DFT results

HSE06 on r2SCAN geometries gives an O atom (bonded to 2 In and 1 Ga at 1.90 to 2.17 Å) in amorphous InGaZnO4 (defect-free, melt-quenched sample 1) (remark: such values missed their lab check; a learned potential made the glass) a ¹⁷O quadrupolar coupling constant C_Q of 5.34 MHz.